Crystal & System & Method & Remark & Result \\
\hline
(Gd, Ta) co-doped monoclinic HfO2 (P21/c) with 12.5% Gd and 12.5% Ta on the cation sites & unstressed, disorder represented by a single Hf24Gd4Ta4O64 quasirandom cell & r²SCAN & - & mean static permittivity (at fixed strain) 19.2; lowest principal static permittivity (at fixed strain) 15.5; middle principal static permittivity (at fixed strain) 20.0; highest principal static permittivity (at fixed strain) 22.1 \\
substoichiometric polar Pca2_1 HfO2 with uncompensated oxygen vacancies occupying 3.12% of the O sublattice & (111) film, ε_biaxial = +2%, Hf32O62 per cell & LDA & not checked against measurements & mean static permittivity (at fixed strain) 23.3; static permittivity normal to the film (at fixed strain) 21.8; mean optical permittivity 5.59; static permittivity along the long axis a (at fixed strain) 20.7; static permittivity along b (at fixed strain) 25.9; static permittivity along the polar axis c (at fixed strain) 23.5 \\
monoclinic HfO2 in P21/c symmetry with an Zr fraction of 25% on the cation sites, dopants occupying neighbouring cation planes in turn, the planes normal to c of the polar phase & Hf24Zr8O64 cell at its equilibrium lattice parameters & HSE & - & mean static permittivity (at fixed strain) 17.5; lowest principal static permittivity (at fixed strain) 14.7; middle principal static permittivity (at fixed strain) 18.0; highest principal static permittivity (at fixed strain) 19.8 \\
silicon-doped monoclinic ZrO2, S.G. P21/c, 3.12% cation-site doping, 3.12% of O sites vacant and uncompensated & unstressed, disorder represented by a single Zr31SiO62 quasirandom cell & r²SCAN & not checked against measurements & mean static permittivity (at fixed strain) 20.5; mean optical permittivity 5.25; lowest principal static permittivity (at fixed strain) 17.4; middle principal static permittivity (at fixed strain) 20.5; highest principal static permittivity (at fixed strain) 23.7 \\
(Ga, V) co-doped monoclinic ZrO2 (P21/c) with 6.25% Ga and 6.25% V on the cation sites & unstressed, disorder represented by a single Zr28Ga2V2O64 quasirandom cell & r2SCAN+rVV10 & - & mean static permittivity (at fixed strain) 21.9; lowest principal static permittivity (at fixed strain) 16.8; middle principal static permittivity (at fixed strain) 23.7; highest principal static permittivity (at fixed strain) 25.2 \\
tetragonal (P42/nmc) HfO2 with Ga on 18.8% of the cation sites and compensating vacancies on 4.69% of the O sites & stress-free, one quasi-random Hf26Ga6O61 cell & HSE & the same calculation in r2SCAN+rVV10 missed its lab check; the tetragonal cell is distorted, and is tetragonal only on average & mean static permittivity (at fixed strain) 22.7; lowest principal static permittivity (at fixed strain) 18.4; middle principal static permittivity (at fixed strain) 23.4; highest principal static permittivity (at fixed strain) 26.2 \\
tetragonal polymorph of ZrO2 (P42/nmc) with 6.25% of its cation sites taken by Al and 6.25% by Ta & unstressed, disorder represented by a single Zr28Al2Ta2O64 quasirandom cell & HSE & the same calculation in r2SCAN+rVV10 missed its lab check; the tetragonal cell is distorted, and is tetragonal only on average; the cell is held, and may deform if free; functionals disagree widely & mean static permittivity (at fixed strain) 27.9; lowest principal static permittivity (at fixed strain) 17.6; middle principal static permittivity (at fixed strain) 31.2; highest principal static permittivity (at fixed strain) 34.7 \\
monoclinic HfO2 (P21/c) alloyed with Si at 6.25% of the metal sites & in-plane lattice fixed to the polar phase's (111) plane at +1% biaxial strain, most stable orientation of this phase, one Hf30Si2O64 special quasirandom structure & r2SCAN+rVV10 & not checked against measurements; the monoclinic phase is strongly distorted & mean static permittivity (at fixed strain) 27.4; static permittivity normal to the film (at fixed strain, with its long axis at about 55° to the film's normal, its twofold axis at about 55° to the film's normal and the normal within its acute angle) 23.6; mean optical permittivity 4.49; lowest principal static permittivity (at fixed strain) 16.5; middle principal static permittivity (at fixed strain) 25.1; highest principal static permittivity (at fixed strain) 40.7 \\
monoclinic Hf0.5Zr0.5O2 (P21/c) alloyed with Ti at 6.25% of the metal sites & in-plane lattice fixed to the polar phase's (001) plane at +1% biaxial strain, most stable orientation of this phase, one Hf15Zr15Ti2O64 special quasirandom structure & LDA & not checked against measurements & mean static permittivity (at fixed strain) 20.2; static permittivity normal to the film (at fixed strain, with its long axis along the film's normal and its twofold axis in the film's plane) 16.3; mean optical permittivity 5.30; lowest principal static permittivity (at fixed strain) 15.9; middle principal static permittivity (at fixed strain) 21.8; highest principal static permittivity (at fixed strain) 23.0 \\
tetragonal (P42/nmc) ZrO2 doped with 6.25 at.% Ge (cation basis) & in-plane lattice fixed to the polar phase's (111) plane at +1% biaxial strain, most stable orientation of this phase, one Zr30Ge2O64 special quasirandom structure & r2SCAN+rVV10 & this method missed its lab check & mean static permittivity (at fixed strain) 41.0; static permittivity normal to the film (at fixed strain, with its fourfold axis at about 55° to the film's normal) 32.7; lowest principal static permittivity (at fixed strain) 19.0; middle principal static permittivity (at fixed strain) 41.4; highest principal static permittivity (at fixed strain) 62.5 \\
silicon-doped tetragonal ZrO2 (P42/nmc) at 12.5% cation substitution, dopants stacked in consecutive adjacent cation planes normal to the polar structure's c axis & Zr28Si4O64 cell at its equilibrium lattice parameters & r2SCAN+rVV10 & this method missed its lab check; the tetragonal cell is distorted, and is tetragonal only on average & mean static permittivity (at fixed strain) 30.9; lowest principal static permittivity (at fixed strain) 19.0; middle principal static permittivity (at fixed strain) 35.3; highest principal static permittivity (at fixed strain) 38.4 \\
Ti-doped polar orthorhombic ZrO2 (Pca2₁) with Ti on 6.25% of cation sites & (001) epitaxial film, -3% biaxial strain, alloy modeled by one Zr30Ti2O64 SQS & LDA & not checked against measurements & mean static permittivity (at fixed strain) 24.0; static permittivity normal to the film (at fixed strain) 26.1; mean optical permittivity 5.66; static permittivity along the long axis a (at fixed strain) 20.7; static permittivity along b (at fixed strain) 25.3; static permittivity along the polar axis c (at fixed strain) 26.1 \\